First-principles data

The (11-20) surface of Pt2PdGe4 (R-3m) (4.0 Å film) was studied in DFT-r2SCAN, where its electronic DOS in a window of about ±0.2 eV centered on the Fermi energy equals 0.587 states/eV per atom.

Within DFT-HSE06, the (001) surface of Ni2Cu (C2/c) (10.1 Å film) (remark: doubtful: the cells may be in different spin or electronic states, so their differences needn't come from the stated change) is found to have an electronic DOS in a window of about ±0.2 eV centered on the Fermi energy of 0.229 states/eV per atom, a spin polarisation near the Fermi level of 7.49 % and a maximum local spin moment of 0.973 μB.

Within DFT (LDA), a (001) film of Ir2O2F3 (about 11 Å thick (on the ordered crystal's own axes)) (remark: doubtful: the cells may be in different spin or electronic states, so their differences needn't come from the stated change) is found to have an electronic DOS in a window of about ±0.2 eV centered on the Fermi energy of 0.656 states/eV per atom.

a La2IrRhB2N2(001) slab (P-4m2) (film thickness 15.0 Å) was studied in DFT-HSE06, where its electronic DOS in a window of about ±0.2 eV centered on the Fermi energy equals 0.184 states/eV per atom.

Within BEEF-vdW, RuRhCo (I4mm) is found to have an electronic DOS in a window of about ±0.2 eV centered on the Fermi energy of 1.254 states/eV per atom, a mean Fermi velocity ⟨vF⟩ of 3.821 10⁵ m/s, a spin polarisation near the Fermi level of -9.26 % and a maximum local spin moment of 1.012 μB.

Within DFT-PBEsol, a ScAu2Si(110) slab (Cmcm) (film thickness 11.1 Å) is found to have an electronic DOS in a window of about ±0.2 eV centered on the Fermi energy of 0.522 states/eV per atom.

a Ti6In2N(10-10) slab (P-3m1) (film thickness 20.4 Å) was studied in DFT-PBEsol, where its electronic DOS in a window of about ±0.2 eV centered on the Fermi energy equals 1.325 states/eV per atom.

Within HISS, a Mg3YCu3(0001) slab (P63/m) (film thickness 6.5 Å) (remark: doubtful) is found to have an electronic DOS in a window of about ±0.2 eV centered on the Fermi energy of 0.341 states/eV per atom.

Within DFT-PBEsol, a Ca5Mg(11-20) slab (P-6m2) (film thickness 3.8 Å) is found to have an electronic DOS in a window of about ±0.2 eV centered on the Fermi energy of 1.434 states/eV per atom.

Within HSE03, Hf5Zn (P4/mmm) is found to have an electronic DOS in a window of about ±0.2 eV centered on the Fermi energy of 0.933 states/eV per atom.

Within HSE12, an Ag5Cu4(010) slab (Fmm2) (film thickness 11.8 Å) is found to have an electronic DOS in a window of about ±0.2 eV centered on the Fermi energy of 0.244 states/eV per atom.

an ordered InP0.25As0.75(10-10) slab (R-3m) (film thickness 5.7 Å) was studied in DFT-PBEsol, where its electronic DOS in a window of about ±0.2 eV centered on the Fermi energy equals 0.303 states/eV per atom.

a VWRu(100) slab (P4/nmm) (film thickness 4.5 Å) was studied in DFT-r2SCAN (remark: doubtful), where its electronic DOS in a window of about ±0.2 eV centered on the Fermi energy equals 0.735 states/eV per atom, its spin polarisation near the Fermi level equals 13.74 % and its maximum local spin moment equals 1.503 μB.

Within HSE03, an Y3Ag2In(110) slab (P4/mmm) (film thickness 7.6 Å) is found to have an electronic DOS in a window of about ±0.2 eV centered on the Fermi energy of 0.934 states/eV per atom.

Within vdW-DF-cx, a Sc3Ir2Ni(101) slab (P4/mmm) (film thickness 9.0 Å) is found to have an electronic DOS in a window of about ±0.2 eV centered on the Fermi energy of 0.405 states/eV per atom.

Within DFT-PBEsol, RhCu4Al5 (P4/m) is found to have an electronic DOS in a window of about ±0.2 eV centered on the Fermi energy of 0.241 states/eV per atom, a Voigt–Reuss–Hill shear modulus of 56.09 GPa, a polycrystalline Young's modulus (Hill) of 149.4 GPa, a c11 of 229.2 GPa, a c12 of 77.76 GPa and a c13 of 136.3 GPa.